Relaxed structures from a DFT study of B on Ga's site at the threading edge (a-type) dislocation in GaN (P63mc)

They can include metastable forms and reference structures, such as a clean host or a free molecule. Learned potentials proposed many of the starting structures, and made any amorphous part.

The defect in the dipole's cell (BGa339N340), relaxed in r2SCAN:
680
Lattice="27.1054 0 -0.0001 1.511 27.6512 -0.0001 0 0 10.3674" pbc="T T T"
Ga 16.192 1.608 0
Ga 12.821 1.771 0.001
Ga 9.425 1.95 0
Ga 4.117 4.734 -0.001
Ga 7.867 4.755 0.001
Ga 17.981 9.817 0.002
Ga 21.077 9.78 0
Ga 14.918 9.949 0.002
Ga 11.901 10.133 0.001
Ga 19.529 12.561 0.002
Ga 16.505 12.702 0.003
Ga 13.509 12.901 0.002
Ga 10.533 13.125 0.001
Ga 18.064 15.434 0.002
Ga 15.088 15.672 0.005
Ga 12.087 15.865 0.005
Ga 9.053 16.014 0.003
Ga 5.974 16.053 0
Ga 16.74 18.425 0.016
Ga 13.706 18.609 0.009
Ga 10.627 18.748 0.006
Ga 4.383 18.793 0
Ga 7.511 18.815 0.002
Ga 18.876 21.103 0.006
Ga 23.169 21.078 0.017
Ga 9.115 21.545 0.002
Ga 12.333 21.453 0.003
Ga 5.894 21.559 -0.001
Ga 21.026 23.677 0.001
Ga 17.52 23.891 0.007
Ga 14.135 24.083 0.003
Ga 10.803 24.233 0.001
Ga 7.504 24.288 0
Ga 19.346 26.48 0.001
Ga 26.129 26.645 0.001
Ga 15.938 26.661 0.004
Ga 2.437 26.839 -0.001
Ga 12.549 26.844 0.002
Ga 9.172 26.997 0
N 5.212 7.793 1.95
N 17.986 9.83 1.948
N 21.081 9.79 1.944
N 24.17 9.866 1.942
N 14.914 9.962 1.949
N 11.884 10.148 1.946
N 27.208 10.057 1.94
N 3.036 10.372 1.922
N 8.946 10.418 1.925
N 5.99 10.648 1.9
N 19.541 12.591 1.939
N 22.577 12.6 1.933
N 16.516 12.72 1.944
N 25.578 12.79 1.934
N 13.518 12.921 1.947
N 1.439 13.063 1.933
N 10.54 13.137 1.94
N 4.441 13.29 1.928
N 7.531 13.313 1.93
N 21.067 15.353 1.92
N 18.072 15.453 1.934
N 24.011 15.513 1.913
N 15.098 15.694 1.949
N 26.981 15.778 1.933
N 12.097 15.883 1.946
N 2.891 15.987 1.936
N 9.065 16.032 1.942
N 5.976 16.067 1.939
N 19.647 18.15 1.9
N 22.499 18.361 1.941
N 25.383 18.483 1.92
N 1.295 18.693 1.938
N 4.391 18.801 1.943
N 7.516 18.821 1.946
N 10.63 18.759 1.949
N 18.738 21.113 1.948
N 15.504 21.31 1.945
N 26.567 21.332 1.927
N 2.682 21.483 1.947
N 19.523 1.518 1.964
N 16.197 1.581 1.966
N 22.851 1.56 1.964
N 12.819 1.747 1.966
N 26.236 1.71 1.964
N 2.553 1.907 1.966
N 9.42 1.929 1.968
N 5.991 2.09 1.973
N 17.886 4.276 1.96
N 21.164 4.26 1.959
N 24.466 4.329 1.959
N 14.592 4.372 1.962
N 0.721 4.488 1.962
N 11.245 4.537 1.965
N 4.162 4.705 1.971
N 7.818 4.728 1.973
N 19.527 7.013 1.954
N 22.732 7.032 1.953
N 16.329 7.08 1.955
N 25.951 7.143 1.953
N 13.127 7.215 1.957
N 2.088 7.357 1.95
N 9.896 7.414 1.954
N 6.782 7.806 1.951
N 16.727 18.446 1.953
N 13.7 18.626 1.951
N 23.253 20.918 1.968
N 9.113 21.542 1.954
N 12.314 21.454 1.954
N 5.901 21.553 1.951
N 21.025 23.594 1.985
N 24.517 23.802 1.965
N 17.509 23.864 1.973
N 14.126 24.067 1.964
N 27.952 24.069 1.958
N 4.198 24.224 1.959
N 10.802 24.217 1.962
N 7.504 24.273 1.96
N 19.354 26.44 1.973
N 22.709 26.432 1.97
N 15.939 26.632 1.968
N 26.119 26.598 1.966
N 2.436 26.807 1.962
N 12.549 26.82 1.965
N 5.827 26.97 1.965
N 9.175 26.974 1.967
Ga 21.191 0.649 2.591
Ga 17.853 0.657 2.592
Ga 14.473 0.824 2.594
Ga 24.571 0.796 2.59
Ga 0.88 0.994 2.592
Ga 11.083 1.009 2.594
Ga 4.303 1.173 2.59
Ga 7.677 1.178 2.591
Ga 16.222 3.433 2.592
Ga 19.522 3.37 2.591
Ga 22.827 3.411 2.59
Ga 12.885 3.59 2.593
Ga 26.176 3.553 2.59
Ga 2.476 3.748 2.595
Ga 9.499 3.772 2.596
Ga 5.992 3.969 2.596
Ga 17.913 6.122 2.592
Ga 21.135 6.104 2.591
Ga 14.692 6.218 2.592
Ga 24.371 6.172 2.59
Ga 0.523 6.327 2.589
Ga 11.454 6.38 2.591
Ga 3.815 6.53 2.59
Ga 8.177 6.554 2.593
Ga 16.411 8.924 2.596
Ga 19.524 8.854 2.594
Ga 22.651 8.872 2.593
Ga 25.755 8.981 2.593
Ga 13.331 9.061 2.596
Ga 1.698 9.185 2.594
Ga 10.297 9.248 2.597
Ga 4.613 9.55 2.588
Ga 7.381 9.569 2.588
Ga 21.064 11.62 2.593
Ga 17.994 11.666 2.595
Ga 24.133 11.698 2.59
Ga 14.957 11.807 2.596
Ga 27.149 11.901 2.588
Ga 11.955 12 2.594
Ga 3.01 12.193 2.589
Ga 8.979 12.24 2.592
Ga 5.992 12.404 2.59
Ga 19.54 14.41 2.595
Ga 22.584 14.414 2.589
Ga 16.518 14.553 2.596
Ga 25.577 14.624 2.583
Ga 13.537 14.771 2.595
Ga 1.444 14.892 2.588
Ga 10.538 14.97 2.594
Ga 4.452 15.095 2.592
Ga 7.514 15.118 2.593
Ga 21.096 17.144 2.59
Ga 18.096 17.261 2.602
Ga 24.024 17.314 2.587
Ga 15.149 17.539 2.602
Ga 26.955 17.609 2.588
Ga 12.125 17.721 2.596
Ga 2.872 17.81 2.591
Ga 5.96 17.888 2.592
Ga 9.059 17.855 2.594
Ga 16.979 20.275 2.6
Ga 25.112 20.281 2.596
Ga 1.125 20.515 2.581
Ga 13.856 20.459 2.591
Ga 4.313 20.627 2.586
Ga 10.689 20.59 2.591
Ga 7.506 20.651 2.589
Ga 22.855 22.811 2.604
Ga 19.157 22.907 2.617
Ga 15.748 23.128 2.597
Ga 26.317 23.138 2.588
Ga 2.565 23.31 2.587
Ga 12.424 23.285 2.592
Ga 5.865 23.386 2.589
Ga 9.14 23.376 2.59
Ga 21.034 25.51 2.594
Ga 17.596 25.707 2.593
Ga 24.449 25.666 2.586
Ga 14.199 25.902 2.593
Ga 27.879 25.9 2.589
Ga 4.164 26.063 2.589
Ga 7.502 26.116 2.59
Ga 10.832 26.059 2.592
B 22.662 19.693 2.668
Ga 19.792 19.802 2.8
N 22.514 19.742 4.06
N 17.917 6.125 4.546
N 21.129 6.109 4.545
N 14.716 6.217 4.545
N 24.346 6.176 4.543
N 0.444 6.319 4.539
N 11.538 6.366 4.542
N 3.56 6.489 4.52
N 8.441 6.512 4.522
N 19.521 8.845 4.538
N 16.411 8.91 4.539
N 22.644 8.863 4.536
N 13.347 9.042 4.538
N 25.74 8.967 4.533
N 1.663 9.162 4.529
N 10.338 9.224 4.533
N 4.542 9.534 4.5
N 7.457 9.553 4.502
N 17.979 11.641 4.534
N 21.061 11.601 4.531
N 24.141 11.677 4.528
N 14.944 11.782 4.537
N 27.163 11.875 4.528
N 11.949 11.977 4.537
N 3.01 12.186 4.52
N 8.985 12.232 4.524
N 5.995 12.367 4.511
N 19.514 14.368 4.525
N 22.593 14.383 4.518
N 16.492 14.521 4.533
N 25.605 14.584 4.52
N 13.52 14.746 4.539
N 1.457 14.879 4.526
N 10.527 14.955 4.535
N 4.462 15.076 4.525
N 7.506 15.099 4.528
N 21.037 17.055 4.489
N 18.055 17.222 4.524
N 24.046 17.248 4.501
N 15.131 17.517 4.544
N 26.959 17.597 4.527
N 12.112 17.706 4.541
N 2.878 17.798 4.532
N 9.05 17.844 4.538
N 5.959 17.88 4.535
N 16.933 20.28 4.543
N 25.152 20.316 4.535
N 1.147 20.52 4.536
N 13.83 20.457 4.547
N 4.319 20.631 4.541
N 10.678 20.59 4.546
N 7.503 20.653 4.544
N 17.848 0.683 4.56
N 21.192 0.675 4.559
N 24.577 0.837 4.554
N 14.469 0.856 4.557
N 0.882 1.03 4.556
N 11.082 1.038 4.558
N 4.309 1.209 4.561
N 7.672 1.211 4.562
N 16.222 3.45 4.553
N 19.52 3.386 4.553
N 22.825 3.43 4.552
N 12.892 3.607 4.554
N 26.17 3.577 4.551
N 2.465 3.766 4.559
N 9.513 3.785 4.561
N 5.993 4.03 4.572
N 19.817 19.848 4.602
N 19.151 22.942 4.58
N 22.876 22.919 4.556
N 15.744 23.15 4.565
N 26.323 23.177 4.554
N 2.567 23.334 4.55
N 12.42 23.303 4.556
N 5.865 23.404 4.55
N 9.137 23.391 4.552
N 21.027 25.54 4.57
N 17.59 25.748 4.559
N 24.463 25.73 4.553
N 14.195 25.934 4.558
N 27.885 25.943 4.552
N 4.17 26.096 4.555
N 7.502 26.14 4.555
N 10.826 26.087 4.557
Ga 4.886 7.71 5.084
Ga 7.113 7.729 5.087
Ga 22.458 18.149 5.087
Ga 23.384 21.088 5.068
Ga 19.521 1.541 5.182
Ga 16.192 1.607 5.183
Ga 22.853 1.589 5.181
Ga 26.239 1.745 5.181
Ga 12.819 1.774 5.184
Ga 2.55 1.935 5.182
Ga 9.424 1.953 5.184
Ga 5.992 2.126 5.18
Ga 17.885 4.289 5.181
Ga 21.161 4.275 5.18
Ga 24.46 4.347 5.178
Ga 14.597 4.385 5.18
Ga 0.703 4.504 5.176
Ga 11.265 4.548 5.178
Ga 4.117 4.734 5.183
Ga 7.866 4.756 5.185
Ga 19.525 7.015 5.181
Ga 22.719 7.035 5.18
Ga 16.34 7.078 5.181
Ga 25.907 7.143 5.177
Ga 13.172 7.211 5.179
Ga 1.943 7.347 5.177
Ga 10.046 7.402 5.18
Ga 17.981 9.815 5.185
Ga 21.077 9.779 5.184
Ga 14.916 9.946 5.185
Ga 24.165 9.853 5.182
Ga 27.196 10.041 5.181
Ga 11.901 10.132 5.185
Ga 3.015 10.37 5.177
Ga 8.972 10.415 5.179
Ga 5.992 10.571 5.166
Ga 19.528 12.56 5.185
Ga 22.583 12.576 5.182
Ga 16.5 12.694 5.187
Ga 25.596 12.761 5.179
Ga 13.507 12.899 5.185
Ga 1.45 13.051 5.178
Ga 10.532 13.123 5.184
Ga 4.457 13.261 5.18
Ga 7.519 13.284 5.182
Ga 21.05 15.292 5.181
Ga 18.047 15.421 5.19
Ga 24.04 15.459 5.182
Ga 15.082 15.668 5.187
Ga 26.993 15.76 5.175
Ga 12.084 15.864 5.187
Ga 2.905 15.968 5.181
Ga 9.052 16.013 5.186
Ga 5.976 16.052 5.183
Ga 19.611 18.106 5.213
Ga 16.715 18.431 5.184
Ga 25.367 18.474 5.17
Ga 13.688 18.611 5.19
Ga 1.297 18.683 5.181
Ga 10.62 18.749 5.188
Ga 4.391 18.794 5.184
Ga 7.511 18.815 5.186
Ga 18.632 21.121 5.199
Ga 15.465 21.312 5.196
Ga 26.609 21.35 5.192
Ga 2.695 21.493 5.182
Ga 9.107 21.547 5.186
Ga 12.297 21.458 5.188
Ga 5.903 21.561 5.183
Ga 21.012 23.647 5.198
Ga 17.498 23.91 5.195
Ga 24.548 23.892 5.184
Ga 14.12 24.097 5.189
Ga 27.961 24.109 5.182
Ga 4.202 24.249 5.182
Ga 10.796 24.238 5.185
Ga 7.503 24.292 5.184
Ga 19.343 26.475 5.183
Ga 22.714 26.467 5.181
Ga 26.132 26.65 5.181
Ga 15.932 26.668 5.187
Ga 2.441 26.844 5.183
Ga 12.545 26.85 5.186
Ga 5.832 26.999 5.182
Ga 9.17 27 5.183
N 22.487 18.16 7.013
N 23.482 21.15 7.029
N 19.521 1.523 7.148
N 16.194 1.585 7.15
N 22.852 1.565 7.148
N 26.242 1.719 7.146
N 12.817 1.75 7.149
N 2.554 1.91 7.15
N 17.885 4.277 7.144
N 21.164 4.261 7.143
N 24.467 4.331 7.143
N 14.591 4.372 7.146
N 0.723 4.491 7.146
N 11.244 4.538 7.148
N 19.527 7.012 7.137
N 22.732 7.032 7.136
N 16.328 7.078 7.139
N 25.952 7.143 7.136
N 13.125 7.214 7.14
N 2.089 7.357 7.134
N 9.895 7.414 7.137
N 5.212 7.793 7.134
N 6.782 7.806 7.135
N 17.983 9.824 7.131
N 21.08 9.787 7.128
N 24.171 9.863 7.126
N 14.911 9.958 7.133
N 11.883 10.147 7.13
N 27.21 10.053 7.124
N 3.036 10.372 7.106
N 8.946 10.418 7.108
N 5.99 10.648 7.083
N 19.533 12.576 7.122
N 22.577 12.592 7.117
N 16.508 12.71 7.129
N 25.584 12.781 7.119
N 13.514 12.919 7.131
N 1.44 13.064 7.117
N 10.538 13.136 7.123
N 4.441 13.29 7.112
N 7.531 13.312 7.114
N 21.046 15.316 7.104
N 18.049 15.435 7.124
N 24.026 15.486 7.115
N 15.087 15.689 7.132
N 26.982 15.78 7.116
N 12.091 15.882 7.13
N 2.893 15.987 7.12
N 9.062 16.031 7.125
N 5.975 16.067 7.123
N 19.572 18.105 7.123
N 16.691 18.448 7.131
N 25.377 18.497 7.111
N 13.68 18.626 7.134
N 1.296 18.694 7.122
N 4.391 18.801 7.128
N 7.514 18.822 7.13
N 10.622 18.76 7.132
N 18.531 21.167 7.138
N 26.605 21.344 7.143
N 2.693 21.485 7.135
N 9.108 21.543 7.139
N 12.297 21.456 7.142
N 5.903 21.554 7.137
N 14.119 24.074 7.149
N 27.963 24.082 7.142
N 4.201 24.227 7.143
N 10.799 24.22 7.146
N 7.504 24.275 7.144
N 26.133 26.623 7.147
N 2.44 26.813 7.146
N 12.547 26.823 7.15
N 5.828 26.972 7.149
N 9.419 1.93 7.152
N 5.991 2.091 7.157
N 4.163 4.706 7.154
N 7.817 4.728 7.157
N 15.457 21.311 7.151
N 21.025 23.617 7.171
N 17.492 23.893 7.159
N 24.557 23.88 7.151
N 22.711 26.445 7.153
N 19.349 26.45 7.156
N 15.933 26.642 7.152
N 9.175 26.975 7.151
Ga 19.892 19.955 7.619
Ga 22.125 19.974 7.603
Ga 21.059 17.119 7.748
Ga 24.001 17.317 7.741
Ga 25.087 20.314 7.748
Ga 17.851 0.664 7.775
Ga 21.189 0.657 7.773
Ga 14.47 0.83 7.778
Ga 24.578 0.811 7.775
Ga 0.883 0.999 7.776
Ga 11.082 1.011 7.779
Ga 4.304 1.174 7.774
Ga 7.677 1.179 7.775
Ga 16.221 3.435 7.775
Ga 19.521 3.374 7.775
Ga 22.827 3.414 7.774
Ga 12.883 3.591 7.776
Ga 26.179 3.558 7.774
Ga 2.478 3.75 7.779
Ga 9.499 3.773 7.78
Ga 5.992 3.969 7.781
Ga 17.912 6.122 7.776
Ga 21.135 6.105 7.775
Ga 14.691 6.218 7.776
Ga 24.371 6.173 7.774
Ga 0.525 6.329 7.772
Ga 11.453 6.38 7.775
Ga 3.816 6.53 7.774
Ga 8.177 6.554 7.777
Ga 16.408 8.921 7.779
Ga 19.523 8.852 7.778
Ga 22.651 8.871 7.776
Ga 25.756 8.98 7.776
Ga 13.329 9.059 7.78
Ga 1.7 9.184 7.778
Ga 10.295 9.247 7.78
Ga 4.613 9.55 7.772
Ga 7.381 9.569 7.772
Ga 21.062 11.616 7.775
Ga 17.988 11.658 7.779
Ga 24.133 11.695 7.773
Ga 14.951 11.802 7.78
Ga 27.153 11.897 7.772
Ga 11.952 11.999 7.777
Ga 3.011 12.193 7.773
Ga 8.978 12.239 7.776
Ga 5.992 12.404 7.774
Ga 19.522 14.395 7.775
Ga 22.578 14.409 7.768
Ga 16.503 14.543 7.78
Ga 25.586 14.614 7.769
Ga 13.529 14.768 7.778
Ga 1.444 14.895 7.77
Ga 10.534 14.968 7.777
Ga 4.452 15.094 7.775
Ga 7.512 15.117 7.777
Ga 18.053 17.254 7.782
Ga 15.13 17.537 7.778
Ga 26.946 17.616 7.764
Ga 12.114 17.719 7.779
Ga 2.87 17.81 7.773
Ga 5.958 17.888 7.776
Ga 9.054 17.855 7.778
Ga 16.949 20.269 7.794
Ga 1.135 20.515 7.774
Ga 13.835 20.458 7.782
Ga 4.316 20.628 7.773
Ga 10.681 20.59 7.777
Ga 7.504 20.651 7.775
Ga 19.134 22.909 7.781
Ga 22.907 22.889 7.752
Ga 15.743 23.129 7.775
Ga 26.326 23.155 7.767
Ga 2.567 23.312 7.77
Ga 12.421 23.287 7.775
Ga 5.865 23.387 7.773
Ga 9.139 23.377 7.775
Ga 21.029 25.524 7.771
Ga 17.591 25.721 7.78
Ga 24.466 25.71 7.775
Ga 14.197 25.905 7.778
Ga 27.884 25.909 7.774
Ga 4.166 26.065 7.774
Ga 7.502 26.117 7.774
Ga 10.831 26.06 7.776
N 17.847 0.686 9.744
N 21.193 0.68 9.742
N 24.577 0.835 9.74
N 14.471 0.851 9.742
N 0.881 1.026 9.74
N 11.084 1.033 9.743
N 4.309 1.207 9.745
N 7.673 1.209 9.746
N 19.52 3.388 9.737
N 22.825 3.432 9.736
N 16.221 3.45 9.737
N 12.892 3.605 9.738
N 26.17 3.576 9.736
N 2.464 3.764 9.743
N 9.514 3.784 9.745
N 17.916 6.126 9.73
N 21.129 6.11 9.729
N 14.716 6.218 9.729
N 24.346 6.177 9.727
N 0.444 6.319 9.723
N 11.538 6.366 9.726
N 3.56 6.489 9.704
N 8.441 6.512 9.706
N 19.521 8.846 9.723
N 16.411 8.911 9.724
N 22.645 8.864 9.72
N 13.348 9.044 9.723
N 25.74 8.969 9.717
N 1.661 9.165 9.713
N 10.338 9.224 9.717
N 4.541 9.536 9.684
N 7.457 9.554 9.686
N 17.98 11.643 9.719
N 21.062 11.603 9.715
N 24.141 11.679 9.712
N 14.948 11.787 9.722
N 27.157 11.883 9.714
N 11.95 11.979 9.721
N 3.007 12.188 9.704
N 8.985 12.233 9.708
N 5.994 12.368 9.694
N 19.516 14.369 9.709
N 22.592 14.382 9.7
N 16.504 14.536 9.72
N 25.59 14.607 9.708
N 13.526 14.75 9.724
N 1.45 14.885 9.71
N 10.53 14.958 9.719
N 4.459 15.078 9.71
N 7.506 15.101 9.712
N 21.072 17.047 9.686
N 18.097 17.258 9.716
N 23.976 17.317 9.687
N 15.156 17.524 9.727
N 26.929 17.608 9.708
N 12.124 17.709 9.727
N 2.864 17.801 9.716
N 9.053 17.846 9.723
N 5.955 17.882 9.72
N 20.244 19.874 9.683
N 21.801 19.885 9.654
N 24.926 20.308 9.718
N 13.896 20.454 9.74
N 28.185 20.515 9.73
N 4.298 20.631 9.728
N 10.699 20.59 9.733
N 7.503 20.654 9.73
N 22.856 22.909 9.748
N 15.772 23.137 9.743
N 26.3 23.167 9.734
N 2.557 23.329 9.734
N 12.432 23.298 9.74
N 5.862 23.401 9.734
N 9.141 23.389 9.736
N 17.6 25.737 9.749
N 24.459 25.726 9.746
N 14.202 25.924 9.743
N 27.879 25.934 9.739
N 4.167 26.091 9.739
N 7.502 26.137 9.739
N 10.829 26.083 9.742
N 5.993 4.029 9.756
N 17.131 20.259 9.755
N 19.199 22.935 9.754
N 21.03 25.557 9.751
Ga 4.886 7.711 10.268
Ga 7.112 7.73 10.271
Ga 24.018 15.489 10.345
Ga 19.664 18.127 10.338
Ga 25.338 18.482 10.35
Ga 26.5 21.33 10.345
Ga 19.521 1.543 10.366
Ga 22.854 1.591 10.365
Ga 26.238 1.743 10.366
Ga 2.549 1.933 10.366
Ga 5.992 2.124 10.364
Ga 17.885 4.29 10.365
Ga 21.161 4.276 10.364
Ga 24.46 4.348 10.362
Ga 14.597 4.386 10.364
Ga 0.703 4.504 10.36
Ga 11.266 4.547 10.362
Ga 19.525 7.016 10.365
Ga 22.719 7.036 10.364
Ga 16.34 7.079 10.365
Ga 25.907 7.144 10.361
Ga 13.172 7.212 10.363
Ga 1.942 7.349 10.361
Ga 10.046 7.402 10.364
Ga 24.166 9.855 10.366
Ga 27.194 10.046 10.365
Ga 3.014 10.371 10.361
Ga 8.972 10.415 10.363
Ga 5.992 10.572 10.35
Ga 22.584 12.577 10.365
Ga 25.589 12.773 10.362
Ga 1.447 13.055 10.362
Ga 4.455 13.262 10.364
Ga 7.519 13.284 10.366
Ga 21.053 15.286 10.362
Ga 26.987 15.767 10.361
Ga 2.901 15.97 10.366
Ga 22.426 18.186 10.364
Ga 1.278 18.68 10.366
Ga 15.568 21.296 10.366
Ga 2.659 21.488 10.364
Ga 24.532 23.877 10.364
Ga 27.948 24.095 10.365
Ga 4.197 24.243 10.366
Ga 22.714 26.475 10.366
Ga 5.831 26.996 10.366
